DFT results

At the DFT (r2SCAN) level, magnesium difluoride (MgF2) (P4_2/mnm) (rutile-type structure, in tension along [110], other stresses relaxed) (remark: past the first instability in r2SCAN) shows a separation of the magnesium–fluorine neighbours most extended by the load at 10% applied tensile strain of 2.211 Å, a separation of the magnesium–fluorine neighbours most extended by the load at 12.5% applied tensile strain of 2.287 Å, a separation of the magnesium–fluorine neighbours most extended by the load at 15% applied tensile strain of 2.372 Å and a separation of the magnesium–fluorine neighbours most extended by the load at 17.5% applied tensile strain of 2.463 Å.